First-principles data

Q: What does HSE06 on r²SCAN geometries give for N-site-doped AlN (P63mc, [S]/([S]+[N]) = 2.78%, N_S = 1.3×10²¹ cm⁻³) (periodic array of neutral dopants, undoped r2SCAN lattice, site symmetry m, no SOC) (remark: not checked against measurements)?
A: The percentage contribution of sulfur to the conduction band minimum (CBM) is 1.2 % and the CB edge exchange splitting (minority spin minus majority spin) is -0.131 eV.